| Crystal | Symmetry | System | Theory | Remark | Result |
|---|---|---|---|---|---|
| C10H7F2N3O | P-1 | - | HSE06+D3 | doubtful | harmonic average of the effective mass of holes over crystal directions 2.394 mₑ |
| CsRbLi2Cd2Te4 | C222 | - | TASK | - | harmonic average of the effective mass of holes over crystal directions 0.597 mₑ |
| Cs$_{4}$Cu$_{2}$PBi | Amm2, no. 38 | - | PBEsol | - | harmonic average of the effective mass of holes over crystal directions 1.050 mₑ; median photon energy hν for optical transitions 3.029 eV |
| N | P63/mmc | at 1 GPa | LDA | doubtful | harmonic average of the effective mass of holes over crystal directions 2.356 mₑ |
| C6H4ClNO2 | P1 | at 2 GPa | r²SCAN+D3(BJ) | doubtful | harmonic average of the effective mass of holes over crystal directions 3.450 mₑ |
| MgSiO3 post-perovskite | Cmcm | - | AK13 | doubtful | harmonic average of the effective mass of holes over crystal directions 1.277 mₑ |
| CsBrF2 | R-3m | on the lattice of CsClF2 | r2SCAN | doubtful | harmonic average of the effective mass of holes over crystal directions 3.476 mₑ |
| Ca2BiNbO6 | C2/m | -2% uniaxial strain along [010] | r2SCAN | - | harmonic average of the effective mass of holes over crystal directions 0.539 mₑ; E$_{strain}$ 2.981 meV per atom; uniaxial stress σ (positive in tension) -3.185 GPa |
| Cd$_{4}$Zn$_{3}$S$_{6}$Se | R3m, no. 160 | - | WC | - | harmonic average of the effective mass of holes over crystal directions 0.408 mₑ |
| SnWS$_{4}$ | R3m, no. 160 | - | r²SCAN+rVV10 | doubtful: the gap is so narrow that the bands may be inverted | harmonic average of the effective mass of holes over crystal directions 0.675 mₑ |
| caesium manganese bromide | P6$_{3}$/mmc, no. 194 | - | r2SCAN | not the ground state; doubtful | harmonic average of the effective mass of holes over crystal directions 1.222 mₑ |
| C$_{9}$H$_{3}$BCl$_{4}$F$_{2}$N$_{2}$ | P$\bar{1}$, no. 2 | - | rVV10 | doubtful | harmonic average of the effective mass of holes over crystal directions 2.881 mₑ |